Computed values

[HSE06] alpha-Al2O3 (space group R-3c), C on Al's site next to C on Al's site, in its lowest form at each charge (remark: not checked against measurements): transition level above valence band (+3/+2) = 0.29 eV, pressure coefficient of the transition level's height above the valence band (+3/+2) = -15 meV/GPa, pressure coefficient of the transition level's depth below the conduction band (+3/+2) = 66 meV/GPa
[DD-RSH-CAM] GeSi₃ (space group #115), Li-on-Si substitution (Li_Si), at the 2g position of the ordered alloy, a site surrounded by 2 Si and 2 Ge atoms at 2.38 Å on average (remark: a charge may not be stable; this method missed its lab check): transition level above valence band (0/-1) = 0.57 eV, transition level below conduction band (0/-1) = 0.32 eV, transition level above valence band (-1/-2) = 0.74 eV, transition level below conduction band (-1/-2) = 0.16 eV
[DD-RSH-CAM] baddeleyite (ZrO₂), Ru-on-Zr substitution (Ru_Zr) (remark: not converged with the cell's size; less sure for a partly filled d or f shell; a charge may not be stable; the carriers may be the host's own): transition level above valence band (+4/+3) = 0.21 eV, transition level below conduction band (+4/+3) = 6.08 eV
[HSE06] rhombohedral perovskite LaAlO₃, N-on-O substitution (N_O), ground-state configuration in each charge state (remark: not checked against measurements): transition level above valence band (+3/0) = 1.31 eV